First-principles data

amorphous InGaZnO4 of low density (4.75 g/cm³), 9 non-hydroxyl O atoms (those within 4 Å of the defect) at interstitial H (charge -1; as a hydroxyl; nearest metals Zn at 2.5 Å, In at 2.8 Å, Ga at 2.9 Å, In at 2.9 Å and Ga at 3.5 Å); r2SCAN (remark: not checked against measurements; a learned potential made the glass; it may ionize in a larger cell; metals trap two of the electrons, and in HSE06 such forms are almost never as stable as charge +1; includes a lasting rearrangement of the glass; without the cell's charged background, about 0.2 eV higher per unit of positive charge); mean initial-state O 1s core-level shift (CLS) in binding energy vs. the same atoms without the defect: 0.01 eV